Computed values

Formula  Symmetry  System  Theory  Local moment on the solute [μB]  Change in the total moment from the defect [μB]
hcp cobalt  P6_3/mmc, no. 194  Mo–vacancy complex (MoCo–VCo), in the lowest form on its migration path  GGA-PBEsol  -0.6  -7.1
fcc elemental silver  -  Ti–vacancy complex (TiAg–VAg), in the lowest form on its migration path  GGA-PBEsol  0.9  1.4
fcc nickel  -  substitutional Co dopant (CoNi)  RPBE  1.8  1.2